Calculations on cadmium at an interstitial site in FeGeSi30 (space group No. 1) with the study of a defect (r2SCAN, against HSE06's band edges) yield a defect formation energy (DFE) with E_F at the center of the band gap, under defect-favoring growth conditions of 2.50 eV and a ΔE_f of the interstitial (E_F at mid-gap, μ of the pure element) of 2.50 eV. Calculations on silicon at an interstitial site in γ-Ca2GeO4 with the study of a defect (r2SCAN, against HSE06's band edges) yield a defect formation energy (DFE) with E_F at the center of the band gap, under defect-favoring growth conditions of 2.53 eV and a ΔE_f of the interstitial (E_F at mid-gap, μ of the pure element) of -1.13 eV. Calculations on Li on Sc's site in Sc2Se3 (space group Fddd) with the study of a defect (r2SCAN, against HSE06's band edges) yield a defect formation energy (DFE) with E_F at the center of the band gap, under defect-favoring growth conditions of 0.57 eV and an E_form (lowest-energy defect site, midgap E_F, growth conditions favouring the defect) of 0.57 eV. Calculations on lutetium incorporated on the zirconium sublattice in Zr3O3N2 (space group No. 63) with the study of a defect (r2SCAN, against HSE06's band edges) yield a defect formation energy (DFE) with E_F at the center of the band gap, under defect-favoring growth conditions of 1.37 eV. Calculations on potassium incorporated on the cadmium sublattice in ordered Cd0.8Zn0.2Te (space group No. 160) with the study of a defect (r2SCAN+rVV10, against HSE06's band edges, with one trapped carrier's self-interaction removed) yield a defect formation energy (DFE) with E_F at the center of the band gap, under defect-favoring growth conditions of 1.38 eV. Calculations on interstitial Ni in CdSb2 (space group I4122) with the study of a defect (r2SCAN+rVV10, against HSE06's band edges) yield a defect formation energy (DFE) with E_F at the center of the band gap, under defect-favoring growth conditions of 0.89 eV and a ΔE_f of the interstitial (E_F at mid-gap, μ of the pure element) of 0.27 eV. Calculations on phosphorus at an interstitial site in CdO (space group No. 225) with the study of a defect (r2SCAN, against HSE06's band edges) yield a defect formation energy (DFE) with E_F at the center of the band gap, under defect-favoring growth conditions of -1.26 eV and a ΔE_f of the interstitial (E_F at mid-gap, μ of the pure element) of -4.49 eV. Calculations on nitrogen incorporated on the selenium sublattice in ordered Mg0.5Cd0.5Se (space group No. 115) with the study of a defect (r2SCAN+rVV10, against HSE06's band edges, with one trapped carrier's self-interaction removed) yield a defect formation energy (DFE) with E_F at the center of the band gap, under defect-favoring growth conditions of 2.46 eV. Calculations on silver incorporated on the cadmium sublattice in ordered Cd0.875Zn0.125Te (space group No. 216) with the study of a defect (r2SCAN+rVV10, against HSE06's band edges) yield a defect formation energy (DFE) with E_F at the center of the band gap, under defect-favoring growth conditions of 0.25 eV and an E_form (lowest-energy defect site, midgap E_F, growth conditions favouring the defect) of 0.25 eV. With the study of a defect (r2SCAN+rVV10, against HSE06's band edges), we obtain for interstitial N in BiSbTe3 (space group R3m) a defect formation energy (DFE) with E_F at the center of the band gap, under defect-favoring growth conditions of 3.08 eV and a ΔE_f of the interstitial (E_F at mid-gap, μ of the pure element) of 2.05 eV. With the study of a defect (r2SCAN+rVV10, against HSE06's band edges), we obtain for nickel at an interstitial site in RbNa2Bi (space group No. 59) a defect formation energy (DFE) with E_F at the center of the band gap, under defect-favoring growth conditions of 1.57 eV and a ΔE_f of the interstitial (E_F at mid-gap, μ of the pure element) of 1.57 eV. With the study of a defect (r2SCAN+rVV10, against HSE06's band edges), we obtain for hydrogen at an interstitial site in monoclinic As2Te3 a defect formation energy (DFE) with E_F at the center of the band gap, under defect-favoring growth conditions of 1.75 eV. With the study of a defect (r2SCAN, against HSE06's band edges), we obtain for interstitial Co in Ca3SiO (space group Pnma) a defect formation energy (DFE) with E_F at the center of the band gap, under defect-favoring growth conditions of 1.96 eV and a ΔE_f of the interstitial (E_F at mid-gap, μ of the pure element) of 1.96 eV. With the study of a defect (r2SCAN+rVV10, against HSE06's band edges), we obtain for interstitial Br in PbSnTe2 (space group R-3m) a defect formation energy (DFE) with E_F at the center of the band gap, under defect-favoring growth conditions of 2.32 eV and a ΔE_f of the interstitial (E_F at mid-gap, μ of the pure element) of 1.19 eV. Calculations on nickel at an interstitial site in Bi12SnO20 (space group No. 197) with the study of a defect (r2SCAN, against HSE06's band edges) yield a defect formation energy (DFE) with E_F at the center of the band gap, under defect-favoring growth conditions of 1.14 eV and a ΔE_f of the interstitial (E_F at mid-gap, μ of the pure element) of 0.95 eV. Calculations on nickel incorporated on the indium sublattice in ZnIn2GeN4 (space group No. 121) with the study of a defect (r2SCAN, against HSE06's band edges) yield a defect formation energy (DFE) with E_F at the center of the band gap, under defect-favoring growth conditions of 2.35 eV. Calculations on cobalt at an interstitial site in alumotantite (AlTaO4) with the study of a defect (r2SCAN, against HSE06's band edges) yield a defect formation energy (DFE) with E_F at the center of the band gap, under defect-favoring growth conditions of 0.79 eV and a ΔE_f of the interstitial (E_F at mid-gap, μ of the pure element) of 0.79 eV. With the study of a defect (r2SCAN, against HSE06's band edges), we obtain for silver incorporated on the germanium sublattice in GeNb2O6 (space group No. 15) a defect formation energy (DFE) with E_F at the center of the band gap, under defect-favoring growth conditions of 1.44 eV. Calculations on K on Zn's site in HgZn3S4 (space group Pmn21) with the study of a defect (r2SCAN, against HSE06's band edges) yield a defect formation energy (DFE) with E_F at the center of the band gap, under defect-favoring growth conditions of 2.07 eV. With the study of a defect (r2SCAN, against HSE06's band edges), we obtain for selenium at an interstitial site in zircon-type ZrSiO4 a defect formation energy (DFE) with E_F at the center of the band gap, under defect-favoring growth conditions of 7.56 eV and a ΔE_f of the interstitial (E_F at mid-gap, μ of the pure element) of 7.56 eV. Calculations on silver incorporated on the bismuth sublattice in Y3BiO6 (space group No. 148) with the study of a defect (r2SCAN, against HSE06's band edges) yield a defect formation energy (DFE) with E_F at the center of the band gap, under defect-favoring growth conditions of -0.87 eV. With the study of a defect (r2SCAN+rVV10, against HSE06's band edges), we obtain for iron incorporated on the platinum sublattice in alpha-PtO2 (space group No. 164) a defect formation energy (DFE) with E_F at the center of the band gap, under defect-favoring growth conditions of 0.96 eV. Calculations on nickel incorporated on the silicon sublattice in Ag2CdSiTeS3 (space group No. 8) with the study of a defect (r2SCAN, against HSE06's band edges) yield a defect formation energy (DFE) with E_F at the center of the band gap, under defect-favoring growth conditions of 0.89 eV. Calculations on a cadmium-on-indium antisite defect in CdInPS (space group No. 160) with the study of a defect (r2SCAN+rVV10, against HSE06's band edges) yield a defect formation energy (DFE) with E_F at the center of the band gap, under defect-favoring growth conditions of 0.63 eV. With the study of a defect (r2SCAN, against HSE06's band edges), we obtain for Se on N's site in Si2ON2 (space group Cmc21) a defect formation energy (DFE) with E_F at the center of the band gap, under defect-favoring growth conditions of 3.50 eV. Calculations on Mg on Bi's site in Bi4As2Se3 (space group P-3m1) with the study of a defect (r2SCAN+rVV10, against HSE06's band edges) yield a defect formation energy (DFE) with E_F at the center of the band gap, under defect-favoring growth conditions of 0.83 eV. Calculations on oxygen incorporated on the sulfur sublattice in HgCd2S3 (space group No. 9) with the study of a defect (r2SCAN+rVV10, against HSE06's band edges) yield a defect formation energy (DFE) with E_F at the center of the band gap, under defect-favoring growth conditions of 1.06 eV. Calculations on hydrogen at an interstitial site in TiGeTe6 (space group No. 12) with the study of a defect (r2SCAN+rVV10, against HSE06's band edges) yield a defect formation energy (DFE) with E_F at the center of the band gap, under defect-favoring growth conditions of 1.58 eV. With the study of a defect (r2SCAN, against HSE06's band edges, with one trapped carrier's self-interaction removed), we obtain for magnesium incorporated on the gallium sublattice in hexagonal Ga2S3 a defect formation energy (DFE) with E_F at the center of the band gap, under defect-favoring growth conditions of 0.41 eV. With the study of a defect (r2SCAN+rVV10, against HSE06's band edges), we obtain for cobalt incorporated on the antimony sublattice in Sb2Te3 (space group No. 166) a defect formation energy (DFE) with E_F at the center of the band gap, under defect-favoring growth conditions of 0.53 eV and an E_form (lowest-energy defect site, midgap E_F, growth conditions favouring the defect) of 0.53 eV. With the study of a defect (r2SCAN, against HSE06's band edges), we obtain for carbon incorporated on the phosphorus sublattice in CaSiP2 (space group No. 92) a defect formation energy (DFE) with E_F at the center of the band gap, under defect-favoring growth conditions of 2.18 eV. With the study of a defect (r2SCAN, against HSE06's band edges), we obtain for V on Si's site in SiO2 (space group Ibam) a defect formation energy (DFE) with E_F at the center of the band gap, under defect-favoring growth conditions of 1.20 eV.